Computed values

Crystal, Case, Theory, Result
trimethyl(pyrrolidino)silane adsorbed on β-Si3N4(0001) with 6.0 F and 6.0 NH per nm², "coverage 0.67 per nm², intact", r2SCAN+rVV10, net charge of the adsorbed species by Bader partitioning 0.04 e; vacuum level shift ΔE_vac due to adsorption -0.06 eV
Cu at the (21-31) twin boundary in hcp Ru, "substituting for Ru, 1.07 solute atoms per nm²", DFT-r2SCAN, "min. Cu-Ru interatomic distance, d_min 2.40 Å; Bader charge of the Cu solute 0.02 e; expansion normal to the boundary relative to the clean boundary -0.03 Å"